Computed values

formula & symmetry & method & remark & highest phonon wavenumber at q = 0 (without LO–TO splitting) [cm⁻¹] \\
\hline
Y6P5As & C2/m & GGA-PBEsol & without LO-TO splitting & 305 \\
In$_3$Ga$_4$Ge$_2$ & P-62m & GGA-PBEsol & without LO-TO splitting & 157 \\